Calculated properties

Compound; Space group; System; Method; Remark; Substitutional energy [eV]
Cs3SbTe3; R3m; Zn substituting for Sb, 1 in 4; DFT-r2SCAN; -; 0.5
monoclinic In4Ga2Te3Se3; Cm, no. 8; Sb dopant on a Te site (Sb_{Te}) (next to 2 Ga and 1 In), 1 in 9; DFT (LDA); doubtful: it includes the strain energy of another functional's geometry; 1.1
trigonal TiTa2V3C3; P3m1, no. 156; Fe dopant on a vanadium site (Fe_{V}) (site 1 of 3), 1 in 12; DFT-PBEsol; -; 0.7
Ti5In2N3; R-3m; Tl substituting for In, 1 in 8; DFT-PBEsol; -; 0.5
rhombohedral BaLa2RuO6; R-3, no. 148; Hf dopant on a La site (Hf_{La}), 1 in 8; DFT-HSE06; doubtful: it includes the strain energy of another functional's geometry; 0.3
orthorhombic Pb2SeTe; Pmmn, no. 59; I dopant on a Te site (I_{Te}), 1 in 8; PET-MAD-S 1.6 (machine-learned potential); -; -0.2
beta-ZnP2; -; Au dopant on a Zn site (Au_{Zn}) (site 2 of 2), 1 in 16; DFT-r2SCAN; doubtful; 1.1
trigonal Co2AlSi2; P-3m1, no. 164; Mo dopant on an Al site (Mo_{Al}), 1 in 6; DFT-HSE06; -; 2.3
NiAs-type SnCu; -; Pd dopant on a Sn site (Pd_{Sn}), 1 in 16; BEEF-vdW; -; 0.3
tetragonal SrTaNO2; I4cm, no. 108; C dopant on a N site (C_{N}), 1 in 8; r²SCAN+D3(BJ)-ATM; -; 4.4
tetragonal YTiNbIr2; I-4m2, no. 119; Au dopant on an Ir site (Au_{Ir}), 1 in 10; DFT-PBEsol; -; 1.2
orthorhombic Zn2InPN4; Pmn21, no. 31; Cd dopant on an In site (Cd_{In}), 1 in 4; DFT-HSE06; -; 2.5
hexagonal V4GaSiN2; P-6m2, no. 187; In dopant on a vanadium site (In_{V}) (site 1 of 2), 1 in 16; r²SCAN-L; doubtful: it includes the strain energy of another functional's geometry; 4.1
palmierite-type Sr3V2O8; -; Cu dopant on a vanadium site (Cu_{V}), 1 in 4; DFT-HSE06; doubtful: it includes the strain energy of another functional's geometry; 13.1
β-BeO; -; Ge dopant on a Be site (Ge_{Be}), 1 in 16; DFT-r2SCAN; -; 7.5
tetragonal CuIn2AsS2; I-4m2, no. 119; Se dopant on a S site (Se_{S}), 1 in 10; DFT-HSE06; -; 0.0
BeZn3O4; Pmn21; Ag substituting for Zn (site 1 of 2), 1 in 12; DFT-HSE06; doubtful: it includes the strain energy of another functional's geometry; 4.3
BPSe4; P222; S substituting for Se (site 1 of 2), 1 in 32; rVV10; doubtful: it relaxed to a cell whose proportions differ from the given one's by over 8%; -0.6
TeO2; Ima2; N substituting for O (site 2 of 3), 1 in 32; MACE-MPA-0 (machine-learned potential); -; 4.3
triclinic In5Al2NP6; P1, no. 1; Ge dopant on a P site (Ge_{P}) (site 3 of 6), 1 in 12; DFT-HSE06; -; 2.4
rhombohedral KClF2; R-3m, no. 166; Br dopant on a Cl site (Br_{Cl}), 1 in 8; DFT-HSE06; doubtful: it includes the strain energy of another functional's geometry; -0.5
tetragonal Hf3Si2; P4/mbm, no. 127; Pb dopant on a Si site (Pb_{Si}), 1 in 12; MACE-MPA-0 (machine-learned potential); -; 2.8
tetragonal Ni9InSb2; P4/mmm, no. 123; Sn dopant on an In site (Sn_{In}), 1 in 4; MS-PBEl; doubtful: it includes the strain energy of another functional's geometry; -0.5
tetragonal Ni5SiAs; P4/mmm, no. 123; Ga dopant on an As site (Ga_{As}), 1 in 4; DFT-PBEsol; -; 0.1
D88 Ti5Si3; -; Nb dopant on a Ti site (Nb_{Ti}) (8-fold site), 1 in 20; DFT-r2SCAN; -; 0.2
tetragonal AgInGa2; P4/mmm, no. 123; Zn dopant on an Ag site (Zn_{Ag}), 1 in 8; DFT-r2SCAN; doubtful; 0.1
rock-salt GaN; -; W dopant on a Ga site (W_{Ga}), 1 in 16; PET-OMat-S (machine-learned potential); -; 1.8
tetragonal CaAu2Ge2; I4/mmm, no. 139; As dopant on a Ge site (As_{Ge}), 1 in 10; DFT-HSE06; -; -0.1
Sr2SnO4; P42/ncm; Ba substituting for Sr, 1 in 8; SevenNet-l3i5+D3(BJ) (machine-learned potential); -; 0.3
monoclinic ZrSi2; C2/c, no. 15; In dopant on a Si site (In_{Si}) (next to 4 Si and 4 Zr), 1 in 20; r²SCAN+rVV10+SOC; doubtful: it includes the strain energy of another functional's geometry; 0.6
triclinic Ta3S5; P1, no. 1; Cl dopant on a S site (Cl_{S}) (site 7 of 10), 1 in 20; DFT-r2SCAN; -; 0.4
tetragonal MgAg2SnSe4; I-4, no. 82; Pb dopant on a Sn site (Pb_{Sn}), 1 in 4; DFT-PBEsol; -; 0.8